Calculated properties

At the HSE06 on r2SCAN+rVV10 geometries level, Hf₀.₅Zr₀.₅O₂ (polar orthorhombic, No. 29) doped with Gd on 6.25% of cation sites and F on 3.12% of anion sites (zero stress, one Hf₁₅Zr₁₅Gd₂O₆₂F₂ SQS supercell, best unconstrained minimum-energy path found for switching 32 f.u.) (remark: 4f levels left out) shows a calculated electronic band gap (at the transition state) of 5.8 eV.
At the DD-PBE0 on r2SCAN+rVV10 geometries level, Hf-doped Sr₂TiO₄ (Ruddlesden-Popper phase, 2 Ti replaced per 4 formula units) (lowest-energy arrangement identified, zero stress, space group P21/c) (remark: not checked against measurements) shows a calculated electronic band gap of 4.7 eV.
According to TASK on r2SCAN+rVV10 geometries, a bulk PbTiO₃ crystal with tetragonal P4mm symmetry (at -1% biaxial strain in its (001) plane) (remark: not checked against measurements) has a calculated electronic band gap of 2.6 eV.
According to HSE06 on r2SCAN+rVV10 geometries, rutile TiO2 with 2 Y for Ti and 1 O vacancy in 8 formula units (lowest arrangement found, (101) film clamped to the lattice of SnO2, space group P1) (remark: not checked against measurements) has a calculated electronic band gap of 4.2 eV.
According to HSE06 on r2SCAN+rVV10 geometries, tetragonal (P42/nmc) HfO₂ doped with Y on 6.25% of the cation sites, with compensating vacancies on 1.56% and uncompensated vacancies on 3.12% of the O sites (cell and ions relaxed to zero stress, single Hf₃₀Y₂O₆₁ SQS cell) (remark: not checked against measurements) has a calculated electronic band gap (counting any defect levels) of 2.0 eV.
According to HSE06, Pb-doped tetragonal (P42/nmc) Hf₀.₅Zr₀.₅O₂ with Pb on 9.38% of cation sites and compensating vacancies on 4.69% of O sites (cell and ions relaxed to zero stress, single Zr₁₅Hf₁₄Pb₃O₆₁ SQS cell) (remark: not checked against measurements; the tetragonal cell is distorted, and is tetragonal only on average) has a calculated electronic band gap (counting any defect levels) of 4.4 eV.
According to HSE06 on r2SCAN+rVV10 geometries, the tetragonal polymorph of HfO₂ (P42/nmc) with 12.5% of its cation sites taken by In and 12.5% by Nb (cell and ions relaxed to zero stress, single Hf₂₄In₄Nb₄O₆₄ SQS cell) (remark: not checked against measurements; the tetragonal cell is distorted, and is tetragonal only on average) has a calculated electronic band gap (counting any defect levels) of 4.8 eV.
At the r2SCAN+rVV10 level, Hf₀.₅Zr₀.₅O₂:Ce (6.25 cat%) in the monoclinic P21/c phase (epitaxially strained to the (001) plane of the polar phase at +1% biaxial strain, in its own lowest-energy orientation, single Hf₁₅Zr₁₅Ce₂O₆₄ SQS) (remark: not checked against measurements) shows a calculated electronic band gap (counting any defect levels) of 2.5 eV.
According to HSE06 on r2SCAN+rVV10 geometries, wurtzite GaN containing 16.7 at.% yttrium relative to total cations ((0001) film, equibiaxial strain +1%, one SQS realization (Ga₄₀Y₈N₄₈), lowest unconstrained path found for polarization switching in 48 f.u.) has a calculated electronic band gap (at the transition state) of 2.8 eV.
According to PBEsol, (Ba, F) co-doped rutile TiO₂ with 1 Ba replacing Ti and 2 F replacing O in 8 formula units (stress-free orthorhombic cell (Imm2), most stable ordering examined) (remark: not checked against measurements; the rutile cell is partly reconstructed) has a calculated electronic band gap of 2.5 eV.
According to HSE06 on r2SCAN+rVV10 geometries, perovskite LaYO₃ has a calculated electronic band gap of 6.4 eV.
According to r2SCAN, polar orthorhombic (Pca21) ZrO₂ with Gd on 6.25% of the cation sites and compensating vacancies on 1.56% of the O sites ((001) growth plane, -3% biaxial strain, disorder represented by a single quasi-random Zr₃₀Gd₂O₆₃ supercell) (remark: not checked against measurements; 4f levels left out) has a calculated electronic band gap (counting any defect levels) of 4.1 eV.
According to HSE06 on r2SCAN+rVV10 geometries, polar orthorhombic (Pca21) Hf0.5Zr0.5O2 with Y on 6.25% of the cation sites and compensating vacancies on 1.56% of the O sites ((001) film at +1% biaxial strain, one quasi-random Hf15Zr15Y2O63 cell, uniform polarization reversal with oxygen crossing the cation planes, through Pbcm) has a calculated electronic band gap (at the transition state) of 4.8 eV.
At the LDA level, Si-substituted Pca2₁ ZrO₂, 6.25% of cation sites (epitaxially strained to the (001) plane of the polar phase at +2% biaxial strain, in its own lowest-energy orientation, single Zr₃₀Si₂O₆₄ SQS) (remark: not checked against measurements; the best-oriented polar phase is strongly distorted) shows a calculated electronic band gap (counting any defect levels) of 3.8 eV.
According to LDA, 4L WS₂ (AbA/BcB/CbC/AcA) (anion positions in capital letters, lowest atomic plane first) (remark: not checked against measurements) has a calculated electronic band gap of 1.0 eV.
At the PBEsol level, zb-AlN:Gd with Gd on 16.7% of cation sites (cell and ions relaxed to zero stress, single Al₄₀Gd₈N₄₈ SQS cell) (remark: the same calculation in HSE06 missed its lab check; 4f levels left out) shows a calculated electronic band gap (counting any defect levels) of 2.8 eV.
At the LDA level, t-phase (P42/nmc) ZrO₂ with an uncompensated O-vacancy concentration of 3.12% of O sites (clamping: polar-phase (111) plane at 0% biaxial strain, orientation: lowest in energy for this phase, cell: Zr₃₂O₆₂) (remark: not checked against measurements) shows a calculated electronic band gap (counting any defect levels) of 0.8 eV.
According to DD-PBE0 on r2SCAN+rVV10 geometries, perovskite SrZrO3 ((001) film at -1% biaxial strain, space group P21/m) (remark: not checked against measurements) has a calculated electronic band gap of 5.8 eV.
At the PBEsol level, wurtzite Zn₀.₆₇Mg₀.₃₃O with cerium substituted on 4.17% of cation sites and a compensating cation-vacancy concentration of 4.17% of cation sites (cell and ions relaxed to zero stress, single Zn₂₈Mg₁₆Ce₂O₄₈ SQS cell) (remark: the same calculation in HSE06 missed its lab check) shows a calculated electronic band gap (counting any defect levels) of 1.4 eV.
At the HSE06 on r2SCAN+rVV10 geometries level, aluminum–scandium co-doped tetragonal HfO₂ (P42/nmc), on 3.12% and 3.12% of cation sites respectively, with 1.56% of O sites vacant as compensation (cell and ions relaxed to zero stress, single Hf₃₀AlScO₆₃ SQS cell) (remark: not checked against measurements; the tetragonal cell is distorted, and is tetragonal only on average) shows a calculated electronic band gap (counting any defect levels) of 6.0 eV.
At the optB86b-vdW level, a 3-layer stack of GaS in AbbA BccB AbbA stacking (anion positions in capital letters, lowest atomic plane first) (remark: not checked against measurements) shows a calculated electronic band gap of 1.9 eV.
According to PBEsol, NaCl-type Al₀.₆₇Sc₀.₃₃N with 2.08% Ca and 2.08% Hf substitution on the cation sublattice (cell and ions relaxed to zero stress, single Al₃₀Sc₁₆HfCaN₄₈ SQS cell) (remark: the same calculation in HSE06 missed its lab check) has a calculated electronic band gap (counting any defect levels) of 1.0 eV.
According to HSE06 on r2SCAN+rVV10 geometries, ZrO₂ (polar orthorhombic, No. 29) doped with Ga on 3.12% of cation sites and F on 1.56% of anion sites (no applied stress, Zr₃₁GaO₆₃F quasirandom supercell (one configuration), homogeneous reversal via polar-spacer layer interchange) (remark: the band's highest image may be no saddle; another path to the same state is lower) has a calculated electronic band gap (at the transition state) of 6.1 eV.
At the HSE06 on r2SCAN+rVV10 geometries level, Ge-doped, O-deficient polar orthorhombic Pca2_1 Hf₀.₅Zr₀.₅O₂ with Ge on 6.25% of cation sites and uncompensated vacancies on 1.56% of O sites (stress-free, single Hf₁₅Zr₁₅Ge₂O₆₃ special quasirandom structure, collective polarization reversal through the Pbcm intermediate with oxygen crossing the cation planes) shows a calculated electronic band gap (at the transition state) of 4.0 eV.